CoFeF<sub>6</sub> [No. 14], transition: Curie
functional: r2SCAN+U fit to orders, Monte Carlo
T<sub>C</sub> (energy-mapping method): 415 K

ThO<sub>2</sub> [No. 225]
functional: r2SCAN+U
net spin moment: 0.00 μB per atom

TlYZrS6 [C2/m]
functional: HSE06 hybrid DFT
calculated electronic band gap: 2.04 eV

Cs2LiYH6 [Fm-3m]
functional: r2SCAN meta-GGA
net spin moment: 0.00 μB per atom

YMgScSe<sub>4</sub> [No. 74]
functional: r2SCAN meta-GGA
enthalpy of formation: -1.90 eV/atom

ThP<sub>2</sub>S<sub>6</sub> [No. 84]
functional: HSE06 hybrid DFT
calculated minimum direct energy gap: 3.65 eV
calculated energy gap including spin-orbit interaction: 3.49 eV

CrAl4 [I4/m]
functional: r2SCAN meta-GGA
maximum magnetic moment on an individual atom: 2.77 Bohr magnetons
magnetization: 0.00 T
magnitude of the spin polarization at the Fermi level: 0.0 %
energy of the lowest non-ferromagnetic order relative to the ferromagnetic state: -116 meV per magnetic atom

NaInSn3 [P2/m]
functional: r2SCAN meta-GGA
net spin moment: 0.00 μB per atom

Hf<sub>3</sub>As<sub>6</sub>O<sub>19</sub>F<sub>4</sub> [No. 1]
functional: r2SCAN+rVV10
theoretical density: 4.61 g/cm^3
ΔE vs. competing phases: 41 meV/atom
cohesive energy of the solid: 5.20 eV/atom

Fe<sub>2</sub>NiPd<sub>2</sub>Pt<sub>3</sub> [No. 25]
functional: r2SCAN meta-GGA
theoretical density: 14.35 g/cm^3
ΔE vs. competing phases: 6 meV/atom
cohesive energy of the solid: 5.16 eV/atom
D(E<sub>F</sub>): 0.58 per eV per atom

WBI<sub>2</sub>Cl<sub>4</sub> [No. 51], element: W
functional: PBEsol+U+V
mean linear-response U: 2.98 eV
average intersite interaction V with the ligands from linear-response theory: 0.14 eV
d-orbital contribution to the valence band maximum from PBEsol+U+V: 42 %

Ba<sub>2</sub>IrH<sub>5</sub> [No. 31]
functional: r2SCAN meta-GGA
theoretical density: 5.95 g/cm^3
ΔE vs. competing phases: 3 meV/atom
cohesive energy of the solid: 3.53 eV/atom